Computed values

Compound	Functional	Remark	Activation enthalpy at 298 K (from separated reactants, triplet path) [kJ/mol]
IrCl3 + (CH3)2NNH2 → Ir(CH3N(CH3)NH)Cl2 + HCl (protonolysis, gas phase)	ωB97M-V//ωB97X-D3(BJ)	this method missed its lab check on activation energies; strong spin-orbit coupling is left out	-74.5